r2SCAN+rVV10 gives monoclinic C4H10N4O6 (space group P2_1/c) a bulk modulus of 22 GPa.
DFT (r2SCAN) predicts that tetragonal Ca2MgF6 (space group P4_2/mnm) has a bulk modulus of 81 GPa.